Calculated properties

When the reaction ZrBr* + F* + SiBr4(g) → ZrBr2* + SiFBr3(g) at the added Zr atom (originally bonded to 6 F) on (100) surface of β-ZrF4 with one ZrF4 unit added (periodic surface cell, 1.54 nm² in area) is calculated with ωB97M-V//r2SCAN+rVV10 (remark: not checked against measurements), the ΔE_uptake of the ligand is -0.30 eV. We ran rev-vdW-DF2//r2SCAN+rVV10 on the reaction Ga* + F* + Htfac(g) → Ga(tfac)* + HF(g) (tfac = trifluoroacetylacetonate) at a top Ga atom (originally bonded to 5 F) on fivefold site of GaF3(01-12) (periodic surface cell, 2.01 nm² in area) (remark: not checked against measurements) and found that its ΔE_uptake of the ligand is -0.81 eV. When the reaction Al(tfac)2* + F* + Htfac(g) → Al(tfac)3* + HF(g) (tfac = trifluoroacetylacetonate) at a top Al atom (originally bonded to 5 F) on fivefold-coordinated site on the α-AlF3 (01-12) surface (periodic surface cell, 1.92 nm² in area) is calculated with HSE06-D3(BJ)//r2SCAN+rVV10 (remark: not checked against measurements; a state may be metastable; crowded by its periodic images), the ΔE_uptake of the ligand is 1.23 eV.